compound & space group & system & theory & remark & result & measured \\
\hline
tetragonal Ga$_{3}$As$_{2}$Sb & I$\bar{4}$m2, No. 119 & - & PET-OMAD-S+D3(BJ) (machine-learned potential) & - & bulk modulus B 64 GPa & - \\
orthorhombic Cd$_{3}$HgS$_{2}$Se$_{2}$ & Pmm2, No. 25 & biaxial ε$_{∥}$ = -1.5%, (100) plane & MACE-MPA-0 (machine-learned potential) & - & V/N 28.0 A^3/atom & - \\
tetragonal Fe$_{5}$Co$_{4}$Pt$_{2}$Ni$_{3}$ & P4mm, No. 99 & - & DFT (PBE) & - & net magnetic moment μ 1.68 μ_B/atom & - \\
rhombohedral MnS & R$\bar{3}$m, No. 166 & uniaxial ε_[0001] = +1.6%, ε$_{⊥}$ = 0 & revPBE+U & - & largest atomic spin magnetic moment 4.526 μ_B & unstrained MnS (α, Fm-3m): ordered moment = 5 μB (for Mn, low temperature, neutron diffraction) \\
rhombohedral Cd$_{2}$SeTe & R3m, No. 160 & - & MS2 & doubtful: it includes the strain energy of another functional's geometry & formation enthalpy -0.47 eV per atom & - \\
lithium formate monohydrate (LiCH$_{3}$O$_{3}$) & - & biaxial ε$_{∥}$ = -1.5%, (001) plane & PBE+D3(BJ) & without LO-TO splitting & highest Γ-point phonon frequency 3396 1/cm & - \\
tetragonal Ba$_{2}$TiRuO$_{6}$ & P4/mmm, No. 123 & - & DFT (PBEsol) & doubtful: it includes the strain energy of another functional's geometry & formation enthalpy -2.55 eV per atom & - \\
rock-salt CaSe & Fm-3m & at 0.5 GPa & HSE06+D3(BJ) & - & computed E$_{g}$ (direct) 4.075 eV & CaSe (NaCl type, Fm-3m) at ambient pressure: smallest direct gap = 4.9 eV (single crystal, 2 K, direct gap at X point) \\
orthorhombic SnWO$_{5}$ & Pmc2$_{1}$, No. 26 & biaxial ε$_{∥}$ = +2%, (100) plane & DFT (PBEsol) & - & unit-cell parameter a 3.553 Å; unit-cell edge length b 5.290 Å; c 12.80 Å; volumetric mass density 5.281 g/cm3; mean nearest-neighbor separation 1.861 Å; distance from O to its farthest first-shell neighbor 2.041 Å & - \\
tetragonal AlVSe$_{4}$ & I$\bar{4}$, No. 82 & biaxial ε$_{∥}$ = +1.2%, (001) plane & PET-OMAD-S+D3(BJ) (machine-learned potential) & - & elastic strain energy 0.748 meV atom⁻¹; average in-plane stress (σ$_{xx}$ + σ$_{yy}$)/2 (tensile > 0) 0.413 GPa & - \\
cubic Mn$_{3}$AlC & Pm$\bar{3}$m, No. 221 & ferromagnetic & DFT (PBEsol) & - & net magnetic moment μ 0.75 μ_B/atom & Mn3AlC (Pm-3m): saturation moment per atom = 0.756 μB \\
tetragonal Ca$_{4}$PSbO & I4mm, No. 107 & biaxial ε$_{∥}$ = +1.6%, (001) plane & HSE06@PBE & - & computed E$_{g}$ (direct) 2.241 eV & - \\